Simulation summary

| Formula | Case | Theory | Remark | Result |
|---|---|---|---|---|
| clean W(110) surface | reaction WF6 → WF5* + F* at a full inhibitor layer of bis(dimethylamino)dimethylsilane (bound by SiMe2(NMe2)2 → SiC4H12N* + C2H6N*; 1.3 per nm²), 1.48 nm² surface unit cell | rev-vdW-DF2//r²SCAN+rVV10 | not checked against measurements; the inhibitors move aside, over an unknown barrier; the top may be a constrained point on the way into the layer | ΔE‡ relative to the separated reactants 0.54 eV; ΔE‡ shift of the TS level by the inhibitor (inhibited − uninhibited, best site on each) 2.12 eV |
| a-SiO2 (4.1 OH/nm²) | reaction O-[C5H10F3Si]* + MoO2Cl2 → O-MoOCl2(O[C5H10F3Si])* at a full inhibitor layer of (dimethylamino)dimethyl(3,3,3-trifluoropropyl)silane (bound by SiMe2(C2H4CF3)(NMe2) + H* → SiC5H10F3* + C2H7N; 2.1 per nm²), less one molecule per cell,, 1.45 nm² surface unit cell | optB88-vdW//r²SCAN+rVV10 | not checked against measurements; one patch of a glass that a learned potential made; the slab has a lower form | ΔE‡ relative to the separated reactants 0.79 eV; ETS − EIS, with the adsorbed state as initial state (IS) 1.64 eV; adsorbed-product state energy with respect to the isolated reactants -0.65 eV |
| bare TiN(100) | reaction [C6H6N]* + Cu(dmap)2 → dmap* + [C6H6N]Cu(dmap) (Cu(dmap)2 = bis(1-dimethylamino-2-propoxo)copper) at a full inhibitor layer of aniline (bound by aniline → C6H6N* + ½ H2; 4.5 per nm²), 1.78 nm² cell | rev-vdW-DF2//r²SCAN+rVV10 | not checked against measurements; from a constrained structure, not a true saddle; its electronic state is in doubt | ΔE‡ relative to the separated reactants 4.94 eV; ETS − EIS, with the adsorbed state as initial state (IS) 5.60 eV |
| a-HfO2 (6.7 OH/nm²) | reaction [C3H7O]* + Hf(NMe2)4 → NMe2* + [C3H7O]Hf(NMe2)3 (Hf(NMe2)4 = tetrakis(dimethylamido)hafnium) at a full inhibitor layer of isopropanol (bound by iPrOH + OH* → C3H7O* + H2O; 5.0 per nm²), 1.19 nm² surface unit cell | r²SCAN+rVV10 | not checked against measurements; from a constrained structure, not a true saddle; one patch of a glass that a learned potential made; the top may be a constrained point on the way into the layer | ΔE‡ relative to the separated reactants 1.70 eV |